Simulation summary

LiYbW₂O₈ [P2/c] by HSE06 hybrid DFT => calculated band gap 4.63 eV
MgMn₃O(PO₄)₃ [P2₁/m] by r²SCAN+U => hole mass (along b) 10 m_e
Sc2TaB6 [P6/mmm] by r2SCAN meta-GGA => elastic constant (C11) 600 GPa, elastic constant (C12) 50.4 GPa, elastic constant (C13) 99.0 GPa, elastic constant (C33) 447 GPa, elastic constant (C44) 248 GPa
C₁₃H₂₀Br₂O₅ [P1] by r²SCAN+rVV10 => electrons per atom (filled shells, C 2p) 2.7, band centre from the valence band top (filled shells, C 2p) -4.84 eV, electrons per atom (filled shells, H 1s) 0.7, band centre from the valence band top (filled shells, H 1s) -4.82 eV, electrons per atom (filled shells, O 2p) 4.5, band centre from the valence band top (filled shells, O 2p) -3.42 eV
Tl2Pb2USe6 [C2/m] by r²SCAN shifted to the HSE06 gap + SOC => calculated onset above band gap 0.12 eV, onset of direct absorption at 10 per μm 2.30 eV, direct absorption at 589 nm 4.8 per μm, efficiency of an ideal solar cell 0.5 μm thick by direct absorption 25.5 %
RbNbF₆ (rubidium hexafluoroniobate) [R3̄] by HSE06 hybrid DFT => calculated band gap 7.62 eV
LaGa3(BO3)4 [R32] by r2SCAN meta-GGA => electron density of states mass 2.7 m_e, effective density of conduction states at 300 K 1.1e+20 per cm³, distance to the next conduction band 0.25 eV, hole mass 5.2 m_e, hole density of states mass 6.9 m_e, effective density of valence states at 300 K 4.6e+20 per cm³
NiSiF₆·6H₂O [R3̄] by HSE06 hybrid DFT => calculated band gap 6.77 eV
Fe3Rh4In [P4/mmm] by r2SCAN meta-GGA => site moments (Rh) 0.87 μB
La₃Mg₇Ag₄ [C2/m] by r2SCAN meta-GGA => states at the Fermi level per eV per atom of its element (La 5d) 1.64, states at the Fermi level per eV per atom of its element (La 4f) 0.13, states at the Fermi level per eV per atom of its element (Ag 4d) 0.041
Rb₃La₃PaSe₈ [R3̄m] by r²SCAN+rVV10 => mean Bader basin volume (Rb) 29.5 Å³, mean Bader basin volume (La) 22.5 Å³, mean Bader basin volume (Pa) 21.7 Å³, mean Bader basin volume (Se) 41.2 Å³
WMnAl₂ [P4mm] by r2SCAN meta-GGA => width of hyperbolic range 0.19 eV, mean interband ε2 from 800 to 2500 nm 6.2